hexagonal Zr6HfAl [No. 187]
functional: HSE06 hybrid DFT
V/N: 22.3 Å³/atom

Ta5Fe [P4/mmm]
functional: EAM (force field)
polycrystalline shear modulus in the Voigt-Reuss-Hill approximation: 59.65 GPa
VRH Young's modulus: 160.5 GPa
C11: 207.6 GPa
C12: 152.9 GPa
C13: 145.2 GPa
C33: 263.1 GPa

BaPtCuGe2 [I-4m2]
functional: HSE06 hybrid DFT
frequency of the lowest Γ-point optical mode (negative values denote imaginary frequencies): -40.19 cm-1

monoclinic Sn2Pb2STe2Se [No. 6]
functional: DFT-LDA
V/N: 28.4 Å³/atom

cubic triiron aluminide [No. 225], under biaxial strain of +3.6% in the (111) plane, other dimensions fixed
functional: DFT (PBEsol)
remark: without LO-TO splitting
highest optical phonon frequency at Γ: 354 cm-1

tetragonal BaMgAu [No. 129]
functional: r2SCAN+rVV10+SOC
remark: doubtful: it relaxed to a cell whose proportions differ from the given one's by over 8%
D(E) averaged from about 0.2 eV below to about 0.2 eV above EF: 0.721 states/eV per atom

orthorhombic Hf2PbSiO8 [No. 35]
functional: HSE06 hybrid DFT
theoretical Eg: 3.12 eV

tetragonal InGa3Al2N6 [No. 115]
functional: DFT (PBEsol)
remark: doubtful
hole effective mass mh* harmonically averaged over directions: 0.515 m_0

hexagonal NiGaO3 [No. 194], (11-20) in-plane biaxial strain of -1%
functional: SevenNet-0 (machine-learned potential)
remark: without LO-TO splitting
highest optical phonon frequency at Γ: 581 cm-1

CaCdAsH [P63mc], on the lattice of CaCdPH
functional: DFT (PBEsol)
frequency of the lowest Γ-point optical mode (negative values denote imaginary frequencies): 65.85 cm-1
mean clamped-ion dielectric constant: 9.590
direction-averaged n(0): 3.097

hexagonal Cd2MnTe3 [No. 186]
functional: MACE-MPA-0 (machine-learned potential)
remark: not the ground state
formation energy: -0.38 eV per atom

orthorhombic TaMoN2 [No. 25]
functional: DFT (PBEsol)
theoretical Eg: 0.00 eV